monoclinic HfO2 [P21/c], P on O's site, threefold O site, charge +5, P relaxed off the site, like an interstitial beside a vacancy / r²SCAN / P displacement from the ideal lattice site 1.32 Å
BN [F-43m], P on N's site, neutral / r²SCAN / P displacement from the ideal lattice site 0.00 Å
wurtzite beryllium oxide, point defect P_{O}, in the q = -1 charge state / r²SCAN / P displacement from the ideal lattice site 0.00 Å
wurtzite AlN [P63mc], P on Al's site, charge -2, P relaxed off the site / r²SCAN / P displacement from the ideal lattice site 0.59 Å